Calculated properties

1. cubic Zr4Ru7Si6 in Im-3m, cubic, Ti_Zr, sublattice concentration 1/8: DFT (PBEsol) substitutional energy 0.6 eV
2. monoclinic Ca2NiWO6 in P21/c, monoclinic, Mn_Ni, sublattice concentration 1/4: r2SCAN meta-GGA substitutional energy -1.6 eV
3. trigonal GeBi4Te7 in P-3m1, trigonal, Ru_Ge, sublattice concentration 1/4: PET-OMat-S (machine-learned potential) (remark: doubtful: it includes the strain energy of another functional's geometry) substitutional energy 1.0 eV
4. tetragonal Sc4Co3Ga in P4/mmm, tetragonal, Zn_Ga, sublattice concentration 1/4: r2SCAN meta-GGA (remark: doubtful) substitutional energy 0.6 eV
5. orthorhombic Mn5B2Ge in Fmmm, orthorhombic, O_B, sublattice concentration 1/8: DFT (PBEsol) substitutional energy 1.3 eV
6. orthorhombic Ga3AlBAs5 in Imm2, orthorhombic, Sn_Al, sublattice concentration 1/5: PET-OMat-S (machine-learned potential) substitutional energy 1.2 eV
7. monoclinic Sc5ZrRu6 in C2/m, monoclinic, Ta_Sc (site 3 of 3), sublattice concentration 1/10: r²SCAN+SOC (remark: doubtful: it includes the strain energy of another functional's geometry) substitutional energy -0.7 eV
8. MoAl5 in P6322, Ir substituting for Al (site 2 of 3), 1 in 40: SevenNet-0 (machine-learned potential) substitutional energy -1.7 eV
9. 4H(a)-tantalum(IV) selenide, Cl_Se (site 1 of 4), sublattice concentration 1/24: rVV10 substitutional energy -0.9 eV
10. triclinic ordered NbWSe3.5Te0.5 in P1, triclinic, S_Se (site 3 of 7), sublattice concentration 1/14: HSE06+D3(BJ) (remark: doubtful: the cells may differ in a second way, such as a distortion that only some of them made, so their differences needn't come from the stated change) substitutional energy -0.6 eV
11. trigonal WMoPtAl9 in P312, trigonal, Zn_Al (site 4 of 4), sublattice concentration 1/27: PET-OMat-S (machine-learned potential) substitutional energy 0.2 eV
12. tetragonal ordered Hf0.25Zr0.75O2 in I-42m, tetragonal, Ta_Zr (site 2 of 2), sublattice concentration 1/12: r2SCAN meta-GGA substitutional energy 3.5 eV